Calculated properties

silicon-I, Bi-Cl pair (Bi$_\text{Si}$–Cl$_\text{i}$), charge 0, C1 but nearly Cs symmetry, local vibrational mode: the only one, mostly of atoms other than the defect's Cl by r²SCAN (remark: may depend on the cell's size and k-points) => wave number within the harmonic approximation 533 cm⁻¹, harmonic wavenumber (³⁷Cl in place of ³⁵Cl at the defect's Cl) 532 cm-1
a-SiO$_{2}$ (4.1 OH/nm²), band of the C-H stretch of CH3 bonded to C (one mode per cell) at the reacting site before the step O-H* + O-Hf(NEtMe)3* → (O)2Hf(NEtMe)2* + HNEtMe (earlier: Hf(NEtMe)4 binds at O-H and loses NEtMe as HNEtMe), 1.5 nm² supercell by rev-vdW-DF2 (remark: such values missed their lab check in r2SCAN+rVV10; one small patch, and a learned potential made the glass) => wave number (harmonic) 2996 cm⁻¹